Simulation summary

According to r2SCAN meta-GGA, In2Ga3P4As in Cm (at 6 GPa) has an atomic volume of 21.3 Å³/atom.

At the DFT (PBEsol) level, hexagonal cobalt carbodiimide (CoCN2) in #194 shows an atomic volume of 8.5 Å³/atom.

According to r2SCAN meta-GGA, Mg2HfSbO6 in R3 has an atomic volume of 11.5 Å³/atom.

At the DFT (PBEsol) level, In4Al3Sb7 in R3m (R3m order with 29% unlike pairs) shows an atomic volume of 32.3 Å³/atom.